Calculated properties

crystal; space group; case; method; remark; result
RbYS2; R-3m; Gd-for-Y substitution, in the growth that favours it most; r²SCAN+rVV10 with HSE06 band edges; -; formation energy at the VBM for charge state 0 0.05 eV
trigonal yttrium oxyfluoride; -; C-for-O substitution, in the growth that favours it most; r²SCAN with HSE06 band edges; further charges may be stable; formation energy at the VBM for charge state +1 0.46 eV
K2Cd(SeO3)2; R-3m; native Cd interstitial, in the growth that favours it most; r²SCAN with HSE06 band edges; further charges may be stable; formation energy at the VBM for charge state +2 -1.75 eV
LiCuO; I4/mmm; native Li interstitial, in the growth that favours it most; r²SCAN with HSE06 band edges; further charges may be stable; "formation energy at the VBM for charge state +1 0.38 eV; formation energy at the VBM for charge state 0 1.54 eV"
Sc2(CN2)3; R-3c; Al on Sc's site, in equilibrium with the phases into which the crystal would decompose; r²SCAN with HSE06 band edges; -; "formation energy at the VBM for charge state +1 0.43 eV; formation energy at the VBM for charge state 0 1.07 eV"
zircon lutetium orthovanadate; -; Cl-for-O substitution, in the growth that favours it most; r²SCAN with HSE06 band edges; further charges may be stable; formation energy at the VBM for charge state +1 -1.18 eV
RbLaW2O8 (rubidium lanthanum tungstate); C2/m; W vacancy, site 4i at 0.3 0 0.07, in the growth that favours it most; r²SCAN with HSE06 band edges; -; formation energy at the VBM for charge state -6 26.40 eV
Lu2WO6; P212121; Mn on W's site, in the growth that favours it most; r²SCAN with HSE06 band edges; -; "formation energy at the VBM for charge state +1 2.10 eV; formation energy at the VBM for charge state 0 3.06 eV; formation energy at the VBM for charge state -1 4.60 eV; formation energy at the VBM for charge state -2 6.51 eV; formation energy at the VBM for charge state -3 11.07 eV"
Sr2Bi2O2S3; C2/m; F-for-S substitution, site 4i at 0.37 0 0.29, in the growth that favours it most; r²SCAN with HSE06 band edges; further charges may be stable; formation energy at the VBM for charge state +1 0.18 eV
alpha-germanium telluride; -; Gd-for-Ge substitution, in the growth that favours it most; r²SCAN+rVV10 with HSE06 band edges; -; "formation energy at the VBM for charge state +1 0.87 eV; formation energy at the VBM for charge state 0 1.60 eV; formation energy at the VBM for charge state -1 2.74 eV"
Ca4Nb2O9; P21/c; Nb vacancy, site 4e at 0.33 0.51 0.16, in the growth that favours it most; r²SCAN with HSE06 band edges; -; "formation energy at the VBM for charge state +3 1.48 eV; formation energy at the VBM for charge state +2 2.98 eV; formation energy at the VBM for charge state 0 6.39 eV; formation energy at the VBM for charge state -1 7.88 eV; formation energy at the VBM for charge state -2 9.64 eV; formation energy at the VBM for charge state -3 11.70 eV"
orthorhombic scandium molybdate; -; native Sc interstitial, in the growth that favours it most; r²SCAN with HSE06 band edges; further charges may be stable; formation energy at the VBM for charge state +1 0.04 eV
Bi2CuSbO6; P21/c; Sn-for-Bi substitution, in the growth that favours it most; r²SCAN with HSE06 band edges; -; formation energy at the VBM for charge state +1 0.20 eV
YWN3; C2/c; Y-on-W antisite defect, in the growth that favours it most; r²SCAN with HSE06 band edges; -; "formation energy at the VBM for charge state -2 9.10 eV; formation energy at the VBM for charge state -3 10.90 eV"
SrTiO3 (strontium titanate); R-3c; Co-for-Ti substitution, in the growth that favours it most; r²SCAN with HSE06 band edges; "further charges may be stable; By its imaginary polar vibration the perfect crystal would distort at 0 K, and these numbers are for the undistorted form"; "formation energy at the VBM for charge state +3 -0.98 eV; formation energy at the VBM for charge state +2 -1.22 eV; formation energy at the VBM for charge state +1 -0.43 eV"
wadsleyite (magnesium orthosilicate); -; native Mg interstitial, in the growth that favours it most; r²SCAN with HSE06 band edges; further charges may be stable; "formation energy at the VBM for charge state +2 -3.80 eV; formation energy at the VBM for charge state +1 1.72 eV; formation energy at the VBM for charge state 0 6.79 eV"
CaY2ZrO6; R3; Nb-for-Zr substitution, in the growth that favours it most; r²SCAN with HSE06 band edges; -; "formation energy at the VBM for charge state +1 -3.77 eV; formation energy at the VBM for charge state 0 0.87 eV; formation energy at the VBM for charge state -1 5.97 eV; formation energy at the VBM for charge state -2 11.52 eV; formation energy at the VBM for charge state -3 18.02 eV"
Ca2LaNbO6; Pc; La on Nb's site, in the growth that favours it most; r²SCAN with HSE06 band edges; -; "formation energy at the VBM for charge state +2 2.11 eV; formation energy at the VBM for charge state -1 6.01 eV; formation energy at the VBM for charge state -2 7.70 eV"
Ca2VO4Cl; Pbcm; Pm-for-Ca substitution, site 4c at 0.12 0.25 0, in the growth that favours it most; r²SCAN with HSE06 band edges; further charges may be stable; formation energy at the VBM for charge state 0 0.78 eV
Ba3AlF9; Pnma; Si-for-Al substitution, in the growth that favours it most; r²SCAN with HSE06 band edges; -; "formation energy at the VBM for charge state +1 -5.22 eV; formation energy at the VBM for charge state -1 8.89 eV; formation energy at the VBM for charge state -2 16.53 eV; formation energy at the VBM for charge state -3 23.37 eV"
Bi2W2O9; Pbcn; Bi on W's site, in the growth that favours it most; r²SCAN with HSE06 band edges; -; "formation energy at the VBM for charge state +2 3.18 eV; formation energy at the VBM for charge state 0 4.22 eV; formation energy at the VBM for charge state -1 4.93 eV"
fergusonite yttrium niobate; -; Nb-on-Y antisite defect, in the growth that favours it most; r²SCAN with HSE06 band edges; further charges may be stable; "formation energy at the VBM for charge state +2 -6.16 eV; formation energy at the VBM for charge state +1 -2.82 eV; formation energy at the VBM for charge state 0 1.31 eV"
Ruddlesden-Popper Sr2TiO4; I4/mmm; interstitial Sr, in the growth that favours it most; r²SCAN with HSE06 band edges; further charges may be stable; formation energy at the VBM for charge state +1 0.37 eV
SrCa3Hf4O12; Pm; Al on Hf's site, site 2c at 0.99 0.25 0.46, in the growth that favours it most; r²SCAN with HSE06 band edges; -; "formation energy at the VBM for charge state 0 1.87 eV; formation energy at the VBM for charge state -1 3.08 eV"